First-principles data

At the r2SCAN+rVV10 level, C15H15FN2O3 [P-1] shows a per-atom electron population of the occupied C(2p) states of 2.7, a band center ε_2p − E$_{VBM}$ of occupied C states of -4.42 eV, a per-atom electron population of the occupied H(1s) states of 0.7, a band center ε_1s − E$_{VBM}$ of occupied H states of -4.61 eV, a per-atom electron population of the occupied O(2p) states of 4.6 and a band center ε_2p − E$_{VBM}$ of occupied O states of -3.00 eV.

According to r2SCAN+rVV10, NaLiTlCl$_{3}$ [P2$_{1}$/m] has a per-atom electron population of the occupied Tl(6s) states of 1.9, a band center ε_6s − E$_{VBM}$ of occupied Tl states of -2.88 eV, a per-atom electron population of the occupied Tl(6p) states of 0.7, a per-atom electron population of the occupied Cl(3p) states of 5.7 and a band center ε_3p − E$_{VBM}$ of occupied Cl states of -1.72 eV.

According to r²SCAN, Sr$_{2}$PtGa$_{4}$Ge$_{3}$ [P$\bar{4}$m2] has a bandwidth of hyperbolic dispersion of 0.06 eV and an average interband ε₂ between 800 and 2500 nm of 32.

At the r²SCAN level, SrCu$_{2}$SiS$_{4}$ [I222] shows an abs(C$_{Q}$) for Cu of 46.0 MHz, a position of the highest-frequency peak in the copper NQR spectrum of 23.4 MHz, an electric field gradient V$_{zz}$ at Si of 0.21 ×10²¹ V/m², a η$_{Q}$(Si) of 0.72, an electric field gradient V$_{zz}$ at S of 9.31 ×10²¹ V/m² and a η$_{Q}$(S) of 0.64.

At the r²SCAN level, Mo6RuGa [Pm-3] shows a per-atom electron population of the occupied Ga(4p) states of 2.3 and an E$_{F}$-referenced center of mass of the occupied Ga 4p partial DOS of -3.58 eV.

At the r²SCAN level, SrCuSi4O10 [P4/ncc] shows an electron DOS effective mass of 17 m₀, an electron effective density of states (Nc) at 300 K of 1.7e+21 cm⁻³, an energy separation to the next conduction band of the same spin of 0.00 eV, an energy of the opposite-spin conduction band minimum above the CBM of 1.97 eV, a hole effective mass m$_{h}$* of 41 m₀ and a DOS effective mass m*$_{DOS}$ (holes) of 12 m₀.

According to r²SCAN, CrNi$_{14}$Ga [P4/mmm] has a Fermi-level density of states of 0.94 per eV per atom.

According to r2SCAN+rVV10, Ge$_{2}$SbSe$_{3}$ [P2$_{1}$/m] has a L* (CIELAB colour) of 70, an a* value of 0.00, a b* coordinate in CIELAB colour space of -1 and a C* value in CIELAB color space of 1.

According to r²SCAN, ZrPt$_{4}$Zn$_{3}$ [Pmma] has an electric field gradient V$_{zz}$ at Zr of -3.85 ×10²¹ V/m², a η$_{Q}$(Zr) of 0.02, an abs(C$_{Q}$) for Zr of 16.4 MHz and a position of the highest-frequency peak in the zirconium NQR spectrum of 4.91 MHz.

According to r²SCAN, CaCu$_{4}$Al$_{8}$ [I4/mmm] has a Fermi-level density of states of 0.20 per eV per atom.

At the r²SCAN level, Sc10Sn3As3 [P-62m] shows an average Bader volume of Sc of 14.0 Å3, an average Bader volume of Sn of 36.2 Å3 and an average Bader volume of As of 31.5 Å3.

At the r2SCAN+U level, V3O5F [Pc] shows a shortest V–O bond length of 1.72 Å and a shortest V–F bond length of 2.07 Å.

According to r²SCAN, Na$_{3}$Cr$_{3}$VSe$_{8}$ [R$\bar{3}$m] has a formation energy per atom of -1.0 eV per atom.

According to r²SCAN, ScMg$_{2}$In [P4/mmm] has a per-atom electron population of the occupied Sc(3d) states of 2.1, an E$_{F}$-referenced center of mass of the occupied Sc 3d partial DOS of -1.10 eV, a per-atom electron population of the occupied In(5s) states of 1.5, an E$_{F}$-referenced center of mass of the occupied In 5s partial DOS of -5.59 eV, a per-atom electron population of the occupied In(5p) states of 3.3 and an E$_{F}$-referenced center of mass of the occupied In 5p partial DOS of -2.07 eV.

At the r2SCAN+rVV10 level, C30H22N4O8 [P-1] shows a shear modulus of 10.0 GPa, a Young modulus of 26.4 GPa, a Poisson ratio of 0.32, a mass per unit volume of 1.59 g cm⁻³, a modulus of hydrostatic compression of 16.7 GPa and a universal anisotropic index of 13.

According to r²SCAN, MgRh2As [P4/mmm] has a free-carrier plasma energy without interband screening of 5.82 eV, an unscreened plasma energy (minimum over polarisation directions) of 4.99 eV, a lowest plasmon energy ħω_pl of 10.88 eV, a solar energy absorption of an opaque layer of 40 %, a luminous transmittance T$_{lum}$ for a 10 nm thin film of 20 % and a bandwidth of hyperbolic dispersion of 0.00 eV.